Calculated properties

*CH₃CH → *CH₂CH + *H on Al₃Ti(110) (Al-terminated) | RPBE//rev-vdW-DF2 | activation energy from the adsorbed reactant: 1.31 eV
CsCl-type CaHg, r2SCAN structure | LAK + Boltzmann transport with a constant relaxation time (remark: the same calculation in r2SCAN missed its lab check on Hall coefficients for a constant mean free path; the mean Hall coefficient's sign depends on the scattering that is assumed) | ordinary low-field Hall coefficient R_H at 295 K (negative for electrons): -0.142 ×10⁻¹⁰ m³/C
EtOH adsorbed on TiN(111), with a full layer of O in the places of the next N, coverage 1.08 per nm², intact | vdW-DF2 (remark: the slab relaxes otherwise than in r2SCAN+rVV10; an idealized termination) | shortest O-Ti bond length between adsorbate and surface: 2.11 Å
dissociative ionization of gaseous Sb(SiH₃) by electron impact yielding Sb⁺ + SiH₃ + 2 e⁻ | ωB97M-V//ωB97X-D3(BJ) (remark: not checked against measurements; an atom's spin-orbit lowering may be too small) | thermodynamic energy threshold E_thr at 0 K: 10.83 eV
gas-phase dissociative attachment (e + AlCl(NH₃) → NH₃ + AlCl⁻) | ωB97M-V//ωB97X-D3(BJ) (remark: not checked against measurements) | thermodynamic energy threshold E_thr at 0 K: 0.41 eV
H_i in a-In-Ga-Zn-O (In:Ga:Zn = 2:1:3), charge -1, with H bonded to Zn at 1.75 Å, In at 1.88 Å, and 2.90 Å from the nearest O | r2SCAN (remark: a learned potential made the glass; this method's wavenumbers just missed their lab check) | highest harmonic vibrational frequency of H: 1417 cm^-1 | net Bader charge of H: -0.43 e
reaction Rh(C2H4)2(Cp)* → Rh(C2H4)(Cp)* + C2H4* on Si-terminated MnP-type RhSi(011) (axes b < a < c) | harmonic transition-state theory on r2SCAN+rVV10//rev-vdW-DF2 (remark: the same calculation in rev-vdW-DF2 missed its lab check on barriers) | log10 of the forward rate coefficient in s⁻¹ at 200 °C: 8.3 | log10 of the forward rate coefficient in s⁻¹ at 300 °C: 9.4 | log10 of the forward rate coefficient in s⁻¹ at 400 °C: 10.2 | log10 of the reverse reaction rate per site in s⁻¹ at unit coverages and 300 °C: -6.8 | log10 of the reactive sticking coefficient at 300 °C: -0.1
low-density a-InGaZnO₄ (ρ = 4.75 g/cm³), 24 Zn atoms, defect-free, quenched sample 5 | LAK on r2SCAN geometries (remark: such values missed their lab check; a learned potential made the glass) | mean absolute ⁶⁷Zn quadrupolar coupling constant C_Q over all sites: 24.4 MHz | ⟨abs(C_Q)⟩ of ⁶⁷Zn over the 23 sites with 4 Zn–O bonds each: 23.3 MHz
GaN, boron substituting for gallium next to boron substituting for gallium, in its lowest form at each charge | HSE06 (remark: not checked against measurements) | change in defect formation energy at -1.5% volumetric strain under hydrostatic deformation, charge state +1, Fermi level at the VBM: -365 meV | change in defect formation energy at +1.5% volumetric strain under hydrostatic deformation, charge state +1, Fermi level at the VBM: 346 meV | formation energy at -2% (001) biaxial strain relative to the unstrained crystal, charge state +1, Fermi level at the valence band maximum: -606 meV | formation energy at +2% (001) biaxial strain relative to the unstrained crystal, charge state +1, Fermi level at the valence band maximum: 624 meV | strain-induced shift in formation energy for the lowest-energy defect orientation, uniaxial stress along [100], -1% strain, q = +1, E_F = E_VBM: -130 meV | strain-induced shift in formation energy for the lowest-energy defect orientation, uniaxial stress along [100], +1% strain, q = +1, E_F = E_VBM: 60 meV
α-Al2O3 (R-3c), Re on Al's site, charge +1, 3 unpaired electrons, no free-carrier scattering, 1e20 defects/cm³ | r2SCAN + T-matrix and Boltzmann transport (remark: this method missed its lab check on dopants that give free carriers; leaves out scattering by the defect's spin or reorientation) | mean rate of pure mass-difference scattering of phonons by defects at 2 THz: 4.3 ns⁻¹ | mean rate of pure mass-difference scattering of phonons by defects at 3 THz: 71 ns⁻¹ | mean rate of pure mass-difference scattering of phonons by defects at 4 THz: 570 ns⁻¹ | mean rate of pure mass-difference scattering of phonons by defects at 6 THz: 86 ns⁻¹ | mean rate of pure mass-difference scattering of phonons by defects at 8 THz: 70 ns⁻¹ | mean rate of pure mass-difference scattering of phonons by defects at 12 THz: 43 ns⁻¹
IrCl* on Al/Ir-terminated IrAl(110) | rev-vdW-DF2 (remark: this method missed its lab check) | formation energy E_f with respect to solid iridium and gaseous HCl and H₂: 0.13 eV
gaseous SiF3(NH2), name: aminotrifluorosilane | ωB97M-V//ωB97X-D3(BJ) (remark: the ion is at best metastable) | Si 3p contribution to the orbital occupied by the extra electron at the optimized anion geometry: 31 % | Si 3s contribution to the orbital occupied by the extra electron at the optimized anion geometry: 30 % | F 2p contribution to the orbital occupied by the extra electron at the optimized anion geometry: 17 % | N 2p contribution to the orbital occupied by the extra electron at the optimized anion geometry: 6 % | fraction of the relaxed anion's excess-electron orbital outside the occupied free-atom shells: 13 % | root-mean-square (RMS) radius of the orbital occupied by the extra electron in the geometry-optimized anion: 1.9 Å
gas-phase dissociative ionization e⁻ + Ir(C5Me5)(CO)2 → Ir(C5Me5)(CO)⁺ + CO + 2 e⁻ | r2SCAN-D4//ωB97X-D3(BJ) (remark: not checked against measurements) | thermodynamic energy threshold E_thr at 0 K: 9.23 eV
N + Te system (two neutral atoms in free space), lowest electronic state found, head-on collision, by centre-of-mass energy | scalar-relativistic ωB97M-V (remark: not checked against measurements) | turning-point distance for a collision energy of 1000 eV: 0.4556 Å | turning-point distance for a collision energy of 3000 eV: 0.2907 Å
the gas-phase abstraction Nb((CH3)3CN)(N(CH3)2)3 + H → Nb((CH3)3CN)(CH3NCH2)(N(CH3)2)2 + H2 | PW6B95-D3(BJ)//ωB97X-D3(BJ) (remark: the same calculation in ωB97M-V missed its lab check on activation energies) | 298 K activation enthalpy for the doublet channel measured from the separated-reactant asymptote: 3.4 kJ/mol
gaseous Cr(acac)3, name: tris(acetylacetonato)chromium | B2GP-PLYP-D3(BJ)//ωB97X-D3(BJ) (remark: not checked against measurements) | IE_v: 8.07 eV
gaseous HfCl2(NH2), name: amidodichlorohafnium | ωB97M-V without VV10//ωB97X-D3(BJ) (remark: not checked against measurements) | static electronic polarizability (α_xx + α_yy + α_zz)/3: 12.4 Å3
Ar + Lu system (two neutral atoms in free space), lowest electronic state found, classical scattering by the repulsive part of the potential, Lu striking Ar at rest, by laboratory energy | scalar-relativistic r2SCAN (remark: not checked against measurements) | nuclear stopping cross section per target atom at a projectile energy of 538 eV: 699 eV Å² | nuclear stopping cross section per target atom at a projectile energy of 1614 eV: 1260 eV Å² | nuclear stopping cross section per target atom at a projectile energy of 5380 eV: 2210 eV Å² | nuclear stopping cross section per target atom at a projectile energy of 16140 eV: 3450 eV Å²
clean (111) surface of copper, reaction [C4H9S]* + HfCp(NMe2)3 → NMe2* + [C4H9S]Hf(C5H5)(NMe2)2 (HfCp(NMe2)3 = (cyclopentadienyl)tris(dimethylamido)hafnium) at a full inhibitor layer of butanethiol (bound by BuSH → C4H9S* + ½ H2; 6.1 per nm²), 1.48 nm² cell | r2SCAN+rVV10 (remark: not checked against measurements; a structure isn't fully relaxed; a surface atom is drawn up, over an unknown barrier; an inhibitor lifts off the surface, over an unknown barrier; from a constrained structure, not a true saddle) | energy of the transition state with respect to the separated reactants: 3.29 eV | activation barrier relative to the adsorbed state: 3.77 eV
Rh(111) + adatom, reaction Rh* + Hhfac(g) → Rh(hfac)* + 0.5 H2(g) at the added Rh atom (originally bonded to 3 Rh), 1.55 nm² cell | RPBE//r2SCAN+rVV10 (remark: not checked against measurements; its electronic state is in doubt; r2SCAN+rVV10's magnetism here may be an artefact) | energy of reaction for ligand uptake: 0.68 eV
Si₀.₅Ge₀.₅(100)-(2×1), with one H on each dimer atom, etch step (*Si)2(*SiH)GeH + F2(g) → (*Si)2GeHF + *SiHF (F2 breaking the Ge-Si dimer bond), at a site where one Ge atom starts bonded to H at 1.54, Si at 2.40, Si at 2.41, Si at 2.44 Å, 1.22 nm² cell | ωB97M-V//r2SCAN+rVV10 (remark: not checked against measurements; one random arrangement of the alloy) | reaction energy ΔE_r from the isolated reactants to the product: -7.16 eV | ΔE (separated reactants → product, best site): -7.34 eV
C (111) (Fd3̄m), 18.5 Å slab, relaxed in the 1×1 cell, cut between atomic planes 1.54 Å apart, for the outermost C atom | r2SCAN | outward relaxation relative to the bulk-terminated position: -0.07 Å | displacement parallel to the surface from the ideal bulk site: 0.00 Å | QTAIM atomic charge: -0.02 e | d_min(C-C): 1.496 Å | site-resolved magnetic moment: 0.52 μB
N₂H₄(ads) → NH₂NH(ads) + H(ads) on Mo(110) at a NH precoverage of 12.5 nm⁻², 1.12 nm² cell | r2SCAN+rVV10//rev-vdW-DF2 (remark: the same calculation in rev-vdW-DF2 missed its lab check on clean surfaces' barriers; the barrier may be too high, as the path starts above the reactants' lowest state) | activation energy from the adsorbed reactant: 1.07 eV | reverse barrier height, E_b,rev, from products at infinite separation on the surface: 1.60 eV | coverage-induced shift of the transition-state energy from its clean-surface value, both relative to the gas phase: 1.47 eV
the reaction Ru(cyclo[CCHCHCHCHCH])(chd)* → Ru(chd)* + cyclo[CCHCHCHCHCH]* on Ru(0001), chd: 1,3-cyclohexadiene | optB88-vdW//rev-vdW-DF2 (remark: the same calculation in rev-vdW-DF2 missed its lab check) | activation energy from the adsorbed reactant: 0.53 eV